Simulation summary

HSE06 gives an O-vacancy defect with 2 added H near the interface of amorphous SiO<sub>2</sub> on amorphous InGaZnO<sub>4</sub>, model 2 (distance from interface 2 into the amorphous InGaZnO<sub>4</sub>: 1.3 Å) (remark: one site in one model; a lower structure may be missing; the passivant doesn't stay bonded at the defect; an unsure charge correction; not checked against measurements) a passivation reaction energy at the midgap Fermi level of amorphous InGaZnO<sub>4</sub>, chemical potential set by H<sub>2</sub> molecules (negative if exothermic) of -3.26 eV.
r2SCAN gives a Si dangling bond (backed by two Si and one O) with added H near the interface of HfO2/nitrided SiO2 on Si(001) (0.4 Å into the Si from interface 1, the upper (001) face of Si against SiO2) (remark: one site in one model; a lower structure may be missing; the same calculation in HSE06 missed its lab check) a passivation energy relative to H<sub>2</sub> molecules (negative if exothermic) with the Fermi level at Si midgap of -1.31 eV.
HISS predicts that V_O–H complex near the a-HfO<sub>2</sub>/a-In<sub>3</sub>GaZn<sub>2</sub>O<sub>8</sub> interface (distance from interface 1 into the amorphous In<sub>3</sub>GaZn<sub>2</sub>O<sub>8</sub>: 0.5 Å) (remark: one site in one model; a lower structure may be missing; the passivant doesn't stay bonded at the defect; not checked against measurements) has a passivation reaction energy at the midgap Fermi level of amorphous In<sub>3</sub>GaZn<sub>2</sub>O<sub>8</sub>, chemical potential set by H<sub>2</sub> molecules (negative if exothermic) of -1.39 eV.
HSE06 predicts that an N dangling bond (back-bonded to two Si atoms) with added H near the Si<sub>3</sub>N<sub>4</sub>/Si(001) interface (distance from interface 1 into the amorphous Si<sub>3</sub>N<sub>4</sub>: 3.1 Å) (remark: one site in one model; a lower structure may be missing; not checked against measurements) has a passivation energy relative to H<sub>2</sub> molecules (negative if exothermic) with the Fermi level at Si midgap of -1.78 eV.
r2SCAN predicts that a near-interfacial (V_O + 2 H) defect in the a-Al<sub>2</sub>O<sub>3</sub>/bixbyite In<sub>2</sub>O<sub>3</sub>(001) heterostructure (distance from interface 1 into the amorphous Al<sub>2</sub>O<sub>3</sub>: 5.2 Å) (remark: one site in one model; a nearby site is lower; a lower state of another sort isn't counted; a lower structure may be missing; the passivant doesn't stay bonded at the defect; includes a wider rearrangement of the stack; not checked against measurements) has a defect passivation energy for atom exchange with H<sub>2</sub> molecules at a mid-gap Fermi level in bixbyite-type In<sub>2</sub>O<sub>3</sub> (negative when exothermic) of -3.54 eV.
r2SCAN gives a Zn vacancy plus added H near the amorphous Al<sub>2</sub>O<sub>3</sub>/amorphous InGaZn<sub>4</sub>O<sub>7</sub> interface (distance from interface 1 into the amorphous InGaZn<sub>4</sub>O<sub>7</sub>: 2.4 Å) (remark: one site in one model; includes a wider rearrangement of the stack; not checked against measurements) a passivation reaction energy at the midgap Fermi level of amorphous InGaZn<sub>4</sub>O<sub>7</sub>, chemical potential set by H<sub>2</sub> molecules (negative if exothermic) of -1.98 eV.
HISS gives an O dangling bond (backed by two Hf) with added H near the interface of amorphous HfO2 on monolayer WSe2 (1.4 Å into the amorphous HfO2 from interface 2) (remark: one site in one model; a lower structure may be missing; not checked against measurements) a passivation reaction energy (negative if exothermic) exchanging atoms with H2 molecules (Fermi level at mid-gap of monolayer WSe2) of -0.66 eV.
HSE06 predicts that a Si dangling bond (backed by two Si and one Ge) with added H near the interface of SiO2 on Si0.75Ge0.25(110) strained to Si (d<sub>int</sub> = 0.9 Å (in Si<sub>0.75</sub>Ge<sub>0.25</sub>, from interface #2)) (remark: one site in one model; a lower structure may be missing; this method missed its lab check) has a passivation reaction energy E<sub>r</sub> (products minus reactants) using H<sub>2</sub> molecules as the reference, with the Fermi level halfway between the Si<sub>0.75</sub>Ge<sub>0.25</sub> band edges of -1.05 eV.